trigonal Ca₂LaGa₆ (space group P3̄1m, No. 162) / HSEsol / density of electronic states g(E) within roughly 0.4 eV on either side of the Fermi level 0.368 states/eV per atom
ScBiO3 (space group Pnma), (100) surface, 11.7 Å film / r2SCAN+D3(BJ) / surface energy per unit area 1.2 J/m²
cubic MgNbRuAl (space group F4̄3m, No. 216), neutral antisite Mg on the Ru sublattice (Mg_Ru), simulation box of 32 atoms / HSE06 / calculated largest gap near E_F 0.255 eV / calculated HOMO-LUMO gap 0.000 eV
monoclinic In₃GaAl₂N₆ (space group C2, No. 5), (100) facet, t_film = 9.9 Å / rev-vdW-DF2 / electron affinity 4.6 eV
monoclinic Y₃Co₂Al₉ (space group C2/m, No. 12) / TM / density of electronic states g(E) within roughly 0.4 eV on either side of the Fermi level 0.428 states/eV per atom
rhombohedral Mg₄Zn₃ (space group R3̄, No. 148), Li-on-Mg substitution (Li_Mg) (next to 8 Mg and 6 Zn), 1 out of 16 / r2SCAN / a 12.30 angstrom / lattice parameter c 5.715 angstrom / mean dopant-site bond length (CN = 14) 3.026 angstrom / change in cell volume per atom -1.316 %
tetragonal Y₂Zn₄GaAl₃ (space group P4̄m2, No. 115), neutral Y self-interstitial (Yᵢ), simulation box of 30 atoms / r2SCAN+SOC / density of electronic states g(E) within roughly 0.4 eV on either side of the Fermi level 0.294 states/eV per atom
Zr4GaC2 (space group Cmcm), neutral Ga vacancy, 42-atom cell, from the pure elements / HSE06 (remark: doubtful: it includes the strain energy of another functional's geometry) / E_form 2.9 eV
rhombohedral RuIr₃O₈ (space group R3̄, No. 148), neutral O monovacancy (V_O) (next to 2 Ir and 1 Ru), simulation box of 24 atoms / r2SCAN / mean outward relaxation of the nearest neighbours around the defect -0.023 angstrom / maximum atomic displacement in the host lattice 0.075 angstrom
In₈Al, (100)-cut slab, thickness of about 10 Å, with substitution of the outermost In by Pb / HSE06 / calculated E_gap 0.0 eV
A15 Nb3Si (space group Pm-3n), Pt substituting for Si, 1 in 8 / PBEsol / substitution energy -0.1 eV
orthorhombic Co₄V₂Si₃Ge (space group Amm2, No. 38) / HSE06 (remark: doubtful: the cells may be in different spin or electronic states, so their differences needn't come from the stated change) / net magnetization 0.6 μ_B/atom
Y6GaBi2 (space group P-62m), neutral Ga interstitial, 27-atom cell / r2SCAN / density of electronic states g(E) within roughly 0.4 eV on either side of the Fermi level 0.982 states/eV per atom
hP12-tungsten diboride, Se-on-B substitution (Se_B) (site 3 of 3), 1 out of 32 / r2SCAN / density of electronic states g(E) within roughly 0.4 eV on either side of the Fermi level 0.255 states/eV per atom
cubic YZr₃N₄ (space group Pm3̄m, No. 221), neutral N monovacancy (V_N) (next to 6 Zr), 32-atom supercell, elemental reference states / PBEsol (remark: doubtful) / E_form 3.5 eV
Rb2GeAs2 (space group Ibam), neutral Rb vacancy, 30-atom cell / r2SCAN+D3(BJ) (remark: doubtful: the moment doesn't fit the electron count, so bands are partly filled on this k-mesh) / net spin magnetic moment per cell 0.888 Bohr magnetons / maximum site-projected spin moment 0.077 Bohr magnetons
monoclinic Y₂Zr₂N₃ (space group C2/m, No. 12), (001) facet, t_film = 16.6 Å / LDA / density of electronic states g(E) within roughly 0.2 eV on either side of the Fermi level 0.568 states/eV per atom
tetragonal LaSc₂In₃ (space group P4/mmm, No. 123) / PBEsol / elastic tensor component C33 90.73 GPa / elastic tensor component C44 56.35 GPa / isotropic Poisson ratio (VRH) 0.316
orthorhombic CoNi₃Cu₂ (space group Pmn2₁, No. 31), (100) facet, t_film = 4.9 Å / HSE06 (remark: doubtful: it includes the strain energy of another functional's geometry) / surface energy per unit area 1.7 J/m²
L12 ScGa₃ (space group Pm3̄m, No. 221), Zn-on-Ga substitution (Zn_Ga), 1 out of 24 / PBEsol / substitution energy 0.1 eV
tetragonal In₂SbBi (space group I4̄2d, No. 122), (110) facet, t_film = 7.0 Å / LDA / surface energy per unit area 0.5 J/m²
tetragonal La₂MnRh₃Sb₄ (space group P4̄m2, No. 115), neutral Sb monovacancy (V_Sb) (site 3 of 3), simulation box of 30 atoms / PBEsol+DMFT / long-time d-shell moment in the paramagnet (maximum over sites) 3.778 Bohr magnetons / largest instantaneous d-electron local moment 3.899 Bohr magnetons
triclinic BiSb₅S₂Te₇ (space group P1, No. 1), Ge-on-Sb substitution (Ge_Sb) (site 2 of 5), 1 out of 10 / MS1 (remark: doubtful: it includes the strain energy of another functional's geometry) / substitution energy 0.3 eV
wurtzite lithium bromide (space group P6₃mc, No. 186), (101̄0) facet, t_film = 7.2 Å / HSE06 / electron affinity 1.8 eV
monoclinic Sc₆As₂PSb₃ (space group C2/m, No. 12) / PBEsol / calculated E_gap 0.0 eV
trigonal PoBiBr (space group P3m1, No. 156), two-dimensional (2D) nanosheet, 2-layer stack / r2SCAN+D3(BJ) / average nearest-neighbor distance 3.092 angstrom / geometric thickness (center to center of the outermost atoms) 10.31 angstrom / average spacing between adjacent layers 6.698 angstrom
monoclinic IrPS₃Se (space group C2/m, No. 12), two-dimensional (2D) nanosheet, 2-layer stack / r2SCAN+D3(BJ)-ATM+SOC / E_vac − E_VBM 5.8 eV
orthorhombic Ga₃P₂As (space group Pmn2₁, No. 31), Si-on-As substitution (Si_As), 1 out of 4 / HSE06 / calculated largest gap near E_F 1.324 eV / calculated HOMO-LUMO gap 0.000 eV
rhombohedral GaAl₄P₂As₃ (space group R3m, No. 160), neutral As monovacancy (V_As) (site 3 of 3), simulation box of 70 atoms / DD-RSH-CAM / maximum site-projected spin moment 0.086 Bohr magnetons
Cs3TaO4 (space group I-42m), (100) surface, 12.2 Å film / r2SCAN+D3(BJ)-ATM / calculated E_gap 3.5 eV
hexagonal Ag₅Al (space group P6̄2m, No. 189) / r2SCAN-L / density of electronic states g(E) within roughly 0.2 eV on either side of the Fermi level 0.269 states/eV per atom
trigonal IrGe₄ (space group P3₁21, No. 152), Zr-on-Ir substitution (Zr_Ir), 1 out of 6 / r2SCAN / a 6.258 angstrom / lattice parameter c 8.057 angstrom / mean dopant-site bond length (CN = 8) 2.775 angstrom / change in cell volume per atom 3.363 %